Computed values

formula, symmetry, system, theory, remark, result
Ru30Al45N25 (amorphous), -, melt-quenched, DFT (PBEsol), "its elements have begun to separate, so it may depend on the cell's size; not fully relaxed; a learned potential made the glass", representative N-to-nearest-N distance 2.77 Å; typical N-to-nearest-Ru distance 3.30 Å; typical N-to-nearest-Al distance 1.86 Å; representative Ru-to-nearest-Ru distance 2.52 Å; typical Ru-to-nearest-Al distance 2.50 Å; representative Al-to-nearest-Al distance 2.67 Å
cobalt monosilicide (CoSi), "P213, #198", "randomly located nitrogen interstitial defects (N_i), 3.1 per 100 lattice sites, begun with parallel moments", DFT (PBEsol), -, typical spacing from one nitrogen atom to the closest other nitrogen atom 4.42 Å; typical separation of N from its nearest Co neighbour 1.82 Å; typical separation of N from its nearest Si neighbour 1.71 Å; typical spacing from one cobalt atom to the closest other cobalt atom 2.68 Å; typical separation of Co from its nearest Si neighbour 2.29 Å; typical spacing from one silicon atom to the closest other silicon atom 2.68 Å